First-principles data

| crystal | case | theory | remark | Ga 1s binding energy shift in the initial-state approximation, relative to the Ga mean in the pristine film [eV] | ΔE_B(Ga 1s, initial state) with respect to the same site in the defect-free cell [eV] |
|---|---|---|---|---|---|
| amorphous In-Ga-Zn oxide (In:Ga:Zn = 1:4:1) | Ga atom (bonded to 4 O; 3.82 Å from the defect) at an O vacancy (charge 0; the missing O was bonded to 3 Ga; nearest metals Ga at 1.2 Å, Ga at 1.7 Å, Ga at 3.0 Å, Zn at 3.1 Å and Ga at 3.5 Å) | r2SCAN | not checked against measurements; a learned potential made the glass; with the core hole its sign may differ | -0.21 | -0.05 |
| amorphous oxide of In and Ga in the atomic ratio 1:5 | Ga atom (neighbours O at 1.81, 1.84, 1.85 and 1.88 Å; nearest metal Ga at 2.99 Å; 2.52 Å from the defect) at interstitial H (charge +1; as a hydroxyl; nearest metals Ga at 2.3 Å, Ga at 2.5 Å, Ga at 2.7 Å, In at 2.9 Å and In at 3.1 Å) | r2SCAN | not checked against measurements; a learned potential made the glass; without the cell's charged background, about 0.2 eV higher per unit of positive charge; with the core hole its sign may differ | -0.04 | 0.47 |